Simulation summary

According to r²SCAN, a (110)-oriented surface of tetragonal Nb3Si2 (P4/mbm) (outermost layer half a plane of Nb2Si2, subsurface Si) has a workfunction of 4.44 eV. According to r²SCAN, a (110)-oriented surface of tetragonal Hf2NbSi2 (P4/mbm) (outermost layer Si, subsurface Hf2Si2) has a workfunction of 4.66 eV. At the r²SCAN level, a (0001)-oriented surface of Mo6Fe7 mu phase (outermost layer Mo, subsurface 3 Fe) shows a workfunction of 3.95 eV. According to r2SCAN+rVV10, the (11-20) surface of Gd6FeBi2 (P-62m) (ending in Gd over 2 Gd) has a workfunction of 3.22 eV. According to r²SCAN, a (0001)-oriented surface of rhombohedral Ta2GaC (R3m) (outermost layer Ga, subsurface Ta and C) has a workfunction of 4.41 eV. According to r²SCAN, a (10-11)-oriented surface of rhombohedral Sc3HfAl8 (R3m) (outermost layer half a plane of Al, subsurface Sc, 3 Al, Sc, Al and Hf) has a workfunction of 3.91 eV. According to r²SCAN, a (112)-oriented surface of tetragonal SrAu2Sn2 (P4/nmm) (outermost layer AuSn, subsurface Sr2Au2Sn2) has a workfunction of 3.87 eV. According to r²SCAN, the (11-20) surface of HoPdIn (P-62m) (ending in 2 In over 3 Pd) has a workfunction of 3.97 eV. At the r²SCAN level, a (10-11)-oriented surface of rhombohedral Sr2Rh3Ir (R-3m) (outermost layer half a plane of Rh, subsurface Sr) shows a workfunction of 2.34 eV. At the r²SCAN level, a (001)-oriented surface of tetragonal FeCo3Ga4 (P4/mmm) (outermost layer half a plane of Ga, subsurface Co, Ga, Co, Ga and Co) shows a workfunction of 4.54 eV. At the r²SCAN level, a (100)-oriented surface of triclinic Zr23S32 (P1) (outermost layer S (out of Zr4S8), subsurface Zr4S6 (out of Zr5S8) and ZrS) shows a workfunction of 4.41 eV. According to r²SCAN, a (0001)-oriented surface of rhombohedral Sc3ZrAl8 (R3m) (outermost layer 3 Al, subsurface Sc, Al and Zr) has a workfunction of 4.53 eV. At the r²SCAN level, the (001) surface of Sc3MgRu2 (P4/mmm) (ending in Mg over Sc) shows a workfunction of 3.28 eV. According to r²SCAN, a (111)-oriented surface of B20 NiSi (P213) (outermost layer Ni, subsurface 3 Si) has a workfunction of 4.52 eV. Experiment gives NiSi (Pnma) a work function of 4.82 eV. At the r²SCAN level, a (001)-oriented surface of tetragonal ZrTiAs (I4/mmm) (outermost layer Zr, subsurface As) shows a workfunction of 2.86 eV. At the r²SCAN level, a (0001)-oriented surface of hexagonal Sc3IrZn3Ge2 (P-62m) (outermost layer Sc3Ir, subsurface Zn3Ge2) shows a workfunction of 4.06 eV. According to r²SCAN, the (10-10) surface of ScPtIn (P-62m) (ending in In over Pt) has a workfunction of 4.41 eV. At the r²SCAN level, a (101)-oriented surface of orthorhombic Ni3Ge2 (Pmma) (outermost layer Ge, subsurface 2 Ni) shows a workfunction of 4.78 eV. According to r²SCAN, the (10-11) surface of EuCuAs (P63/mmc) (ending in Cu over As) has a workfunction of 3.77 eV. At the r²SCAN level, a (001)-oriented surface of tetragonal Mn3Co (I4/mmm) (outermost layer 2 Mn, subsurface Co) shows a workfunction of 3.60 eV. At the r²SCAN level, a (10-10)-oriented surface of α-IrSn4 (outermost layer 2 Sn, subsurface Sn) shows a workfunction of 4.16 eV. At the r²SCAN level, a (001)-oriented surface of tetragonal SrRh2B2N (I4/mmm) (outermost layer B, subsurface 2 Rh) shows a workfunction of 5.22 eV. According to r²SCAN, a (110)-oriented surface of Heusler Co2MnGa (Fm-3m) (outermost layer Co2MnGa, subsurface Co2MnGa) has a workfunction of 4.71 eV. At the r²SCAN level, the (10-1) surface of V2CuAl (P21/m) (ending in half a plane of Al over Cu) shows a workfunction of 4.30 eV. At the r²SCAN level, a (21-30)-oriented surface of hexagonal Nb3Se4 (P63/m) (outermost layer half a plane of Se, subsurface Nb, Se, Nb, Nb, Se, 2 Se, Se, Nb and Nb) shows a workfunction of 4.50 eV. At the r²SCAN level, a (310)-oriented surface of orthorhombic Sr2LaCu2GaO7 (Ima2) (outermost layer Ga, subsurface O) shows a workfunction of 3.82 eV. According to r²SCAN, a (0001)-oriented surface of rhombohedral Mg2Ni3P (R-3m) (outermost layer Mg, subsurface 3 Ni) has a workfunction of 3.12 eV. At the r²SCAN level, a (110)-oriented surface of tetragonal FePt4 (I4/m) (outermost layer Pt, subsurface Pt and Pt) shows a workfunction of 5.17 eV. At the r²SCAN level, a (110)-oriented surface of cubic Ag2Zn2F7 (Fd-3m) (outermost layer half a plane of AgZn, subsurface 2 F) shows a workfunction of 6.68 eV. At the r²SCAN level, a (100)-oriented surface of cubic TiCoPtZn (F-43m) (outermost layer TiZn, subsurface CoPt) shows a workfunction of 3.72 eV. According to r²SCAN, a (211)-oriented surface of cubic YFe4P12 (Im-3) (outermost layer P, subsurface P and P) has a workfunction of 5.12 eV. According to r²SCAN, a (110)-oriented surface of cubic Mg5Pd10Si16 (F-43m) (outermost layer 3 Si (out of 4 Si), subsurface Mg) has a workfunction of 4.43 eV.